First-principles data

compound, system, method, remark, thermodynamic transition level ε(+3/+1) relative to the valence band maximum of amorphous In₃GaZn₂O₈ [eV]
interstitial Ga near the a-HfO₂/a-In₃GaZn₂O₈ interface, "0.0 Å into the amorphous In3GaZn2O8 from interface 2, bonded to 4 O at charge +3, bonded to 1 Ga + 3 O at charge +1", TASK, one site in one model; one charge is only metastable; the glass itself may hold the carrier; includes a wider rearrangement of the stack; not converged with the cell's size; the same calculation in HSE06 missed its lab check, 2.55